Simulation summary

1. C4H20Cl6Ir2O6 (P-1), +1.6% biaxial strain in the (001) plane, other dimensions held: rVV10 (remark: doubtful) reciprocal of the direction-averaged inverse hole effective mass 8.912 m_e
2. NiAs-type barium oxide (P63/mmc), at 8 GPa: GLLB-SC (remark: doubtful) reciprocal of the direction-averaged inverse hole effective mass 0.975 m_e
3. Cd2As3I (C2/c): GGA-PBEsol reciprocal of the direction-averaged inverse hole effective mass 0.460 m_e
4. keatite (silica), +3.6% shear strain between [001] and [110]: r²SCAN (remark: doubtful) reciprocal of the direction-averaged inverse hole effective mass 3.371 m_e
5. Cs4HClBr2 (P2/m): DFT-LDA (remark: doubtful) reciprocal of the direction-averaged inverse hole effective mass 2.158 m_e
6. Sr2SH2 (I4/mmm): r²SCAN (remark: doubtful) reciprocal of the direction-averaged inverse hole effective mass 1.251 m_e
7. β-Y2NCl3 (C2/m), +2.4% uniaxial strain along [010]: GGA-PBEsol reciprocal of the direction-averaged inverse hole effective mass 2.341 m_e, E(ε) − E(0) 3.272 meV atom⁻¹, σ (uniaxial, tension positive) 1.986 GPa
8. GaLuO3 (R3m): rev-vdW-DF2 reciprocal of the direction-averaged inverse hole effective mass 1.359 m_e